Compound  Symmetry  Case  expt.  Method  Remark  Result
Fe2Pd8Au  -  film, in (001) orientation,, thickness t ≈ 12 Å (ordered-cell indices), Cu substitution at the outermost Pd sites  -  DFT-PBEsol  -  density of states within about 0.2 eV of the Fermi energy 0.684 states/eV per atom; degree of spin polarisation around E_F -51.06 %; largest local magnetic moment (spin contribution) 3.353 Bohr magnetons
Sc4FeCo3  I4/mmm  -  -  HISS  -  density of states within about 0.2 eV of the Fermi energy 0.271 states/eV per atom
Cu3Si  Pm-3m, cubic  (111) face, film thickness 10.4 Å  -  DFT-PBEsol  doubtful  density of states within about 0.2 eV of the Fermi energy 0.369 states/eV per atom
IrCo  -  film, in (010) orientation,, ~8 Å thick ({0001} of the parent hexagonal lattice), outermost Co replaced by Pt  -  WC  -  density of states within about 0.2 eV of the Fermi energy 1.285 states/eV per atom; degree of spin polarisation around E_F -3.14 %; largest local magnetic moment (spin contribution) 1.217 Bohr magnetons
Ag3Te  P63/mmc, hexagonal  (10-10) face, film thickness 10.7 Å  -  DFT-PBEsol  -  density of states within about 0.2 eV of the Fermi energy 0.143 states/eV per atom
WMo2Co2  I4mm, tetragonal  -  -  DFT-r2SCAN  -  density of states within about 0.2 eV of the Fermi energy 0.523 states/eV per atom; degree of spin polarisation around E_F -43.42 %; largest local magnetic moment (spin contribution) 1.301 Bohr magnetons
Sr4Ca3Au2  C2/m, monoclinic  (010) face, film thickness 6.2 Å  -  r2SCAN+D4  -  density of states within about 0.2 eV of the Fermi energy 0.942 states/eV per atom
Fe3Si  P63/mmc  -  Fe3Si (D0_3 (AlFe3 type), Fm-3m): ordered moment 2.2 μB (for Fe, 0 K, C site)  DFT-PBEsol  -  density of states within about 0.2 eV of the Fermi energy 1.154 states/eV per atom; degree of spin polarisation around E_F -1.64 %; largest local magnetic moment (spin contribution) 1.534 Bohr magnetons; orbital magnetic moment of the most magnetic element 0.045 Bohr magnetons
La2NiAl4Ge2  I4/mmm, tetragonal  (100) face, film thickness 8.5 Å  -  DFT (LDA)  -  density of states within about 0.2 eV of the Fermi energy 0.533 states/eV per atom
FeNi2  I4/mmm, tetragonal  (110) face, film thickness 7.0 Å  -  DFT-PBEsol  -  density of states within about 0.2 eV of the Fermi energy 1.073 states/eV per atom; degree of spin polarisation around E_F -66.76 %; largest local magnetic moment (spin contribution) 2.945 Bohr magnetons
In2Se  C2/m, monoclinic  -  -  DFT-r2SCAN  -  density of states within about 0.2 eV of the Fermi energy 0.148 states/eV per atom
Ba2TaS2Se2  I4/mmm  -  -  r2SCAN+rVV10  -  density of states within about 0.2 eV of the Fermi energy 0.480 states/eV per atom
Ca2Au2Zn  P4/mbm, tetragonal  -  -  DFT-r2SCAN  -  density of states within about 0.2 eV of the Fermi energy 0.520 states/eV per atom
Pt4Ni5  -  film, in (100) orientation,, slab thickness ca. 8 Å, Miller indices {110} in the underlying cubic lattice, Cu substitution at the outermost Ni positions  -  DFT-PBEsol  -  density of states within about 0.2 eV of the Fermi energy 1.483 states/eV per atom; degree of spin polarisation around E_F -36.09 %; largest local magnetic moment (spin contribution) 0.580 Bohr magnetons
Pd2AuCu2  -  film, in (001) orientation,, film thickness ca. 9 Å, Miller indices {110} referred to the underlying tetragonal lattice  -  DFT-r2SCAN  -  density of states within about 0.2 eV of the Fermi energy 0.385 states/eV per atom
Rh5CoAl4  -  film, in (110) orientation,, roughly 8 Å in thickness, outermost Al sites occupied by Ni  -  DFT-PBEsol  -  density of states within about 0.2 eV of the Fermi energy 1.413 states/eV per atom; degree of spin polarisation around E_F -36.83 %; largest local magnetic moment (spin contribution) 2.108 Bohr magnetons
Hf2Ti2N3  C2/m, monoclinic  (001) face, film thickness 10.1 Å  -  optB88-vdW  -  density of states within about 0.2 eV of the Fermi energy 0.589 states/eV per atom
Au2Al  -  (110) film, about 8 Å thick  -  DFT (LDA)  -  density of states within about 0.2 eV of the Fermi energy 0.323 states/eV per atom
Mn2Fe2Co  R3m, rhombohedral  -  -  DFT-r2SCAN  -  density of states within about 0.2 eV of the Fermi energy 1.501 states/eV per atom; Hill-averaged shear modulus G_H 157.3 GPa; Young's modulus E in the Hill approximation 403.4 GPa; second-order elastic constant C11 562.5 GPa; second-order elastic constant C12 217.3 GPa; second-order elastic constant C13 146.9 GPa
Ag3In  I4/mmm, tetragonal  (100) face, film thickness 8.3 Å  -  DFT-r2SCAN  doubtful  density of states within about 0.2 eV of the Fermi energy 0.305 states/eV per atom
V6Au  -  (10-10) film, about 10 Å thick ({541} on the underlying cubic axes), with Nb for the outermost V  -  BEEF-vdW  -  density of states within about 0.2 eV of the Fermi energy 1.108 states/eV per atom
MgLaPdAg  R3m, rhombohedral  (11-20) face, film thickness 4.6 Å  -  DFT-HSE06  -  density of states within about 0.2 eV of the Fermi energy 0.301 states/eV per atom
Sc2RhGa3  P63/mmc  (10-10) surface, 13.6 Å film  -  HSE12s  -  density of states within about 0.2 eV of the Fermi energy 0.428 states/eV per atom
MnP-type NiGe  -  (001) face, film thickness 5.7 Å  -  DFT (LDA)  -  density of states within about 0.2 eV of the Fermi energy 0.548 states/eV per atom